DFT results

low-density a-InGaZnO4 (ρ = 5.53 g/cm³), In atom (bonded to 5 O; to 6 O without the defect; 2.59 Å from the defect) at an O vacancy holding one H (charge +1; as H on metal; the missing O was bonded to 2 In, 1 Ga and 1 Zn; nearest metals Ga at 1.8 Å, In at 2.2 Å, In at 2.6 Å, Zn at 3.6 Å and Zn at 3.7 Å) / HSE06 on r2SCAN geometries (remark: such values missed their lab check, which had only other elements; a learned potential made the glass; includes a lasting rearrangement of the glass) / quadrupole coupling C_Q of ¹¹⁵In: -221 MHz